Simulation summary

Q: What does r2SCAN+rVV10//rev-vdW-DF2 give for the reaction Ta((CH3)3CN)(NH2)* → Ta((CH3)3CN)(NH)* + H* on N-terminated ε-TaN(10-11) (remark: the same calculation in rev-vdW-DF2 missed its lab check; the barrier may be too low, as DFT didn't follow the whole path)?
A: The forward activation barrier from the adsorbed reactant is 1.24 eV.

Task: estimate the optB86b-vdW on r2SCAN geometries result for the point defect Sn(Al) in CuAl2 [I4/mcm] (chemical potentials bounded by the elemental phases or spontaneous vacancy formation, competing compounds not considered) (remark: not checked against measurements).
Answer: E_sol(Sn), Cu-rich, μ_Sn = E_bulk(Sn) 0.33 eV and E_sol(Sn), Al-rich, μ_Sn = E_bulk(Sn) 0.57 eV